Calculated properties

crystal, space group, system, theory, remark, ΔE_sub [eV]
2H-tin disulfide, -, "Sb_Sn defect, biaxial ε∥ = -1.2% on (0001), doping level 1/9", PBE+D3(BJ), -, 1.07
alpha-silicon nitride, -, "Ga_Si defect (site 1 of 2), site fraction 1/12", MACE-MPA-0+D3(BJ) (machine-learned potential), -, 3.04
AlGa4P2As3, "Cm, no. 8", "Sb_As defect (site 2 of 3), site fraction 1/9", AM05, doubtful: it includes the strain energy of another functional's geometry, 0.70
cobalt pentlandite (Co9S8), -, "Ga_Co defect (6-fold site), site fraction 1/18", LDA, doubtful: it includes the strain energy of another functional's geometry, 2.16
Sc2Ge2Te5, "P-3m1, no. 164", "I_Te defect (next to 6 Ge), site fraction 1/20", TPSS, doubtful: it includes the strain energy of another functional's geometry, 1.03
GaScYN3, "P3m1, no. 156", "Cd_Sc defect, site fraction 1/4", MACE-MPA-0 (machine-learned potential), -, 5.37
BiSb3Te6, "Cm, no. 8", "Cl_Te defect (site 4 of 6), site fraction 1/18", PET-MAD-S 1.6+D3(BJ) (machine-learned potential), -, -0.62
AlB2-type YB2, P6/mmm, "C substituting for B, under -1% of biaxial strain in the (0001) plane, 1 in 16", TPSS, doubtful: it includes the strain energy of another functional's geometry, 0.37